Calculated properties

Calculations on BaCa7Pb16 (Pm) with PET-MAD-S 1.6 (machine-learned potential) yield an E_f of -0.45 eV atom⁻¹.
Calculations on As incorporated on the Te sublattice (site 3 of 3) in Mo₄S₂Se₃Te₃ (P1, no. 1) (sublattice concentration 1/6) with rVV10 (remark: doubtful: it relaxed to a cell whose proportions differ from the given one's by over 8%) yield a substitution energy of 0.61 eV.